Simulation summary

| Compound | Symmetry | Case | Functional | Remark | Result |
|---|---|---|---|---|---|
| a-InZnO (In:Zn = 1:5) | - | O atom (bonded to 1 In and 3 Zn at 1.95 to 2.21 Å), melt-quench model no. 4, without defects | HSE06 on r2SCAN geometries | such values missed their lab check; a learned potential made the glass | ¹⁷O quadrupole coupling C_Q (eQV_zz/h) 2.88 MHz |
| ordered AlSb₀.₅As₀.₅ | P-4m2, #115 | gallium substitutional on aluminum (Ga_Al), atomically ordered alloy, each species in equilibrium with its pure elemental phase | DFT-HSE06 | not checked against measurements | E_form (E_F at midgap) 0.21 eV; favored charge state for the Fermi level at the gap center 0.00 e; ΔE_f(q = 0) with the Fermi energy at the VBM 0.21 eV |
| HfZrO4 | Pc | Sc on Hf's site next to Sc on Hf's site, polar orthorhombic phase, Hf and Zr in alternate (001) planes, charge -1, spin 1/2, about C1 symmetry, nucleus: Sc with 7 O at 2.11 to 2.31 Å, part of the defect, 2.15 Å from the atom with the most spin | PBEsol on HSE06 geometries | transition-metal guests' couplings missed their lab check; this charge is never the stable one | isotropic ⁴⁵Sc hyperfine coupling constant A_iso -11.7 MHz; axial anisotropic part b of the scandium-45 hyperfine tensor (A∥ = a + 2b) -0.26 MHz |
| HfO2 | Pca21 | F on O's site next to a vacancy of O, charge 0, spin 1/2, on the O site with 3 Hf at a mean 2.10 Å and the O site with 4 Hf at a mean 2.18 Å, about C1 symmetry, nucleus: F with 3 Hf at 2.13 to 2.33 Å, part of the defect, 2.33 Å from the atom with the most spin | DD-PBE0 on HSE06 geometries | the electron may be partly the host's own | isotropic ¹⁹F hyperfine coupling constant 157 MHz; ¹⁹F dipolar hyperfine coupling T (A∥ = A_iso + 2T) 21.1 MHz; atomic spin population (Voronoi partitioning) 0.054 electrons |
| α-cristobalite SiO₂ cut along the (101) plane and hydroxylated to 4.9 Q³ Si–OH groups per nm² | - | etch step (*NH)SiF2(CH3) + HF(g) + H2O(g) → *NH2 + H2O(g) + SiF3(CH3)(g) (HF breaking the last Si-N back bond, with H2O as the proton's relay), A_cell = 1.63 nm² | RPBE//r2SCAN+rVV10 | not checked against measurements | combined adsorption energy E_ads of both molecules in the pre-reaction complex (negative if favourable) -0.76 eV; reaction energy from separated reactants to separated products -0.85 eV; reaction energy from separated reactants to separated products at the most favorable site found -0.89 eV; final-state energy relative to the separated reactants (products still adsorbed) -0.91 eV; product desorption energy (total for both gas molecules) 0.06 eV |
| non-crystalline In–Ga–Zn oxide with [In]:[Ga]:[Zn] = 1:2:1 | - | O atom (of a hydroxyl; neighbours Ga at 1.88 Å (which has 4 O), In at 2.21 Å (6 O); H at 1.000 Å; 1.0 Å from the defect) at interstitial H (charge +1; as a hydroxyl; nearest metals Ga at 2.3 Å, In at 2.6 Å, Ga at 2.8 Å, Ga at 2.8 Å and Ga at 2.9 Å) | HSE06 ΔSCF on r2SCAN geometries | a learned potential made the glass; without the cell's charged background, about 0.2 eV higher per unit of positive charge | O 1s core-level binding energy shift relative to the O average in the defect-free film 1.59 eV |
| B1 lead selenide | - | sodium substitutional on lead (Na_Pb) | r2SCAN+rVV10 | - | shortest Na–Se bond length, q = -1 3.04 Å; Na dopant offset from the lattice site at q = -1 0.01 Å |
| BN (boron nitride) | P6₃mc, #186 | (10-10) cleavage, hexagonal wurtzite, split between atomic layers originally 1.47 Å apart, B and N in both surface layers | DFT-r2SCAN | - | cohesive stress at a rigid separation of 0.15 Å 56.7 GPa; cohesive stress at a rigid separation of 0.3 Å 78.7 GPa; cohesive stress at a rigid separation of 0.41 Å 82.5 GPa; cohesive stress at a rigid separation of 0.45 Å 82.2 GPa; cohesive stress at a rigid separation of 0.6 Å 75.8 GPa; cohesive stress at a rigid separation of 0.8 Å 60.0 GPa |
| *Si₂H₆ → *SiH₃SiH₂ + *H on Ru(10-15) predosed with silicon to 5.9 atoms nm⁻² | - | slab cell with a surface area of 1.35 nm² | r2SCAN+rVV10//rev-vdW-DF2 | the same calculation in rev-vdW-DF2 missed its lab check on clean surfaces' barriers; an adsorbate has partly split | reverse activation energy relative to the separately adsorbed products 1.24 eV |
| a Ga vacancy near the interface of SiO2 on GaN(1-100) | - | 1.5 Å into the GaN from interface 2, at a site bonded to 4 N | TASK | one site in one model; the same calculation in HSE06 missed its lab check | ε(0/-1) − E_VBM, GaN 0.75 eV; ε(-1/-2) − E_VBM, GaN 1.23 eV |
| Ruddlesden-Popper phase Sr₅Ti₄O₁₃ with 1 Zr substituted for Ti in a cell of 2 formula units | - | fully relaxed, space group C2 | DD-PBE0 on r2SCAN+rVV10 geometries | not checked against measurements | calculated band-gap energy 3.45 eV |
| gas-phase protolysis Pt(MeCp)(CH3)3 + (CH3)3CNH2 → Pt((CH3)3CNH)(MeCp)(CH3)2 + CH4 | - | - | ωB97X-D3(BJ) | - | entropy change of the reaction at 298 K and 1 bar -60.0 J/(mol K); zero-point energy correction to the reaction enthalpy -3.0 kJ/mol |
| theta-alumina | C2/m, #12 | pair made of interstitial hydrogen and interstitial hydrogen (Hᵢ–Hᵢ), charge -1, spin 1/2, about C1 symmetry, nucleus: Al with 4 O at 1.76 to 1.83 Å and 1 H at 2.00 Å, 2.0 Å from the atom with the most spin | r2SCAN on HSE06 geometries | this charge is never the stable one | ²⁷Al quadrupolar coupling constant 5.68 MHz; atomic spin population (Voronoi partitioning) 0.030 electrons |
| non-crystalline In–Ga–Zn oxide with [In]:[Ga]:[Zn] = 4:1:1 | - | In atom (bonded to 6 O; 3.62 Å from the defect) at interstitial H (charge -1; as H on metal; nearest metals In at 1.8 Å, In at 3.1 Å, In at 3.4 Å, In at 3.5 Å and In at 3.5 Å) | DFT-r2SCAN | such values missed their lab check, which had only other elements; a learned potential made the glass; usually not the lowest form at this charge | ¹¹⁵In C_Q -190 MHz; quadrupolar asymmetry 0.80 |
| Ir (iridium) | Fm-3m, #225 | Si-O complex (substitutional Si and off-center substitutional O on two Ir sites), supercell with 108 lattice sites | DFT-r2SCAN | - | Si–O distance in the lowest-energy configuration found 1.70 Å |
| Ge segregated to the Σ3(110) twist grain boundary of bcc Mo | - | ground-state solute position, one solute per 0.84 nm² of boundary | DFT-r2SCAN | - | shortest Ge-Mo distance from the solute 2.69 Å; Bader charge of the germanium solute -0.59 e; V_Vor(Ge solute) 15.8 Å^3 |